DFT results

- V$_8$Ga$_4$BC$_3$ (R3m, #160), -1.6% isotropic strain within the (0001) plane: v2-sregTM density of states within about 0.4 eV of the Fermi level 0.488 states/eV per atom
- BaMoAsO$_6$ (P312, #149): OFR2 density of states within about 0.4 eV of the Fermi level 0.109 states/eV per atom, spin polarisation near the Fermi level 47.54 %, largest spin moment on one atom 0.727 μB
- MnWB (P4/mbm): HISS density of states within about 0.4 eV of the Fermi level 0.202 states/eV per atom, spin polarisation near the Fermi level -22.17 %
- Al$_3$B$_3$N$_5$Sb (Cm, #8), pressurized to 2.5 GPa: PBEsol+D3(BJ) (remark: doubtful) density of states within about 0.4 eV of the Fermi level 0.162 states/eV per atom
- NbMnNi$_2$ (I4/mmm, #139), 120° spiral magnetic order: rVV10 density of states within about 0.4 eV of the Fermi level 1.009 states/eV per atom, largest spin moment on one atom 2.001 μB, energy relative to the parallel start 126.1 meV per Mn atom
- WCr$_2$PtC (P4/mmm, #123), (001)-plane biaxial strain: +1%, cell clamped out of plane: PBEsol+SOC density of states within about 0.4 eV of the Fermi level 0.926 states/eV per atom, largest spin moment on one atom 1.384 μB, largest orbital moment on one atom, in size 0.011 μB
- ZrCrSi$_4$C$_6$ (Pmm2, #25), under uniaxial strain of -3% in the [001] direction: DFT (r2SCAN) density of states within about 0.4 eV of the Fermi level 0.136 states/eV per atom, spin polarisation near the Fermi level 58.20 %, largest spin moment on one atom 2.098 μB, energy relative to the unstrained cell 8.047 meV/atom, uniaxial stress, positive in tension -7.245 GPa
- Hf$_2$NbSnS$_8$ (P2/m, #10): r2SCAN+D3(BJ) density of states within about 0.4 eV of the Fermi level 0.264 states/eV per atom, shear modulus (Hill average) 26.32 GPa, Young's modulus (Hill average) 64.43 GPa, Poisson's ratio (Hill average) 0.224